Computed values

At the LDA level, InScZn₂ (P4/mmm, tetragonal) shows a calculated band gap Eg of 0.00 eV.
According to GW (G0W0@r2SCAN), Hg₂Mg₃Se₅ (R3m, rhombohedral) has a calculated band gap Eg of 1.37 eV.
At the ωB97X level, ZnInAsSe (R3m) (+1% biaxial strain in the (0001) plane, other dimensions held) (remark: doubtful: the run may have ended in a false, metastable or unconverged electronic or spin state) shows a calculated band gap Eg of 4.93 eV.
According to rev-vdW-DF2, AgCuNb₄ (P4mm, tetragonal) has a calculated band gap Eg of 0.00 eV.
At the HSE06 level, AgSSeY (Cmm2, orthorhombic) shows a calculated band gap Eg of 1.84 eV.
According to PBEsol, Ba2SbBr (R-3m) has a calculated band gap Eg of 0.81 eV.
According to HSE06, baddeleyite-type HfO₂ (pressurized to 6 GPa) has a calculated band gap Eg of 5.80 eV. As measured, HfO2 (monoclinic, P21/c) at ambient pressure has a band gap of 6.0 eV (approximate).
At the PBEsol level, Ga₂InP₃ (Imm2, orthorhombic) shows a calculated band gap Eg of 1.21 eV.
At the PBEsol level, AlCu (P4mm, tetragonal) shows a calculated band gap Eg of 0.00 eV. When AlCu (C2/m) is measured, the band gap is 0 eV (metallic, no gap).
According to r2SCAN, HfIn (P4/nmm) has a calculated band gap Eg of 0.00 eV.
According to PBE0, In2GaAlO6 (P-6m2) (+0.8% biaxial strain in the (0001) plane) has a calculated band gap Eg of 4.13 eV.
According to PBEsol, AuInSb₂ (P4mm, tetragonal) has a calculated band gap Eg of 0.00 eV.